{"compound": "gas-phase dissociative ionization e⁻ + ZnEtCl → ZnEt + Cl⁺ + 2 e⁻", "method": "ωB97M-V//ωB97X-D3(BJ)", "remark": "not checked against measurements", "thermochemical onset at 0 K [eV]": 17.65}